mitrofanovite Pt3Te4 [R-3m], Au substituting for Pt (next to 6 Te), 1 in 12
functional: r2SCAN+D3(BJ)-ATM
electronic DOS in a window of about ±0.4 eV centered on the Fermi energy: 0.350 states/eV per atom

BaAuSn [#194]
functional: HSE06
electronic DOS in a window of about ±0.2 eV centered on the Fermi energy: 0.855 states/eV per atom

Sr2Ti2AsSbOF2 [I4mm], N substituting for O, 1 in 4
functional: r2SCAN
energy of substitution: 2.34 eV

Y2IrSi2, slab model of the (100) surface, about 13 Å thick (on the ordered crystal's own axes), with Lu for the outermost Y
functional: HISS+SOC
calculated bandgap energy: 0.00 eV

24R-SiC [R3m]
functional: SCAN+rVV10
calculated largest energy gap near the Fermi level: 2.058 eV
calculated occupied-unoccupied gap: 2.058 eV
lab value: band gap 2.73 eV (24R, 8 K, exciton energy gap)

Ta2MoPd [#123], (110) face, 11.4 Å film
functional: PET-OMat-S (machine-learned potential)
surface energy σ: 2.14 J m-2

Cu3AsS4 [#215], zinc atom occupying an arsenic lattice site, 1 in 8
functional: SCAN+rVV10
remark: doubtful: it includes the strain energy of another functional's geometry
energy of substitution: -1.09 eV

In2Ga4Te5Se, two-dimensional (2D) nanosheet
functional: TASK
remark: doubtful
ionization potential (IP): 5.32 eV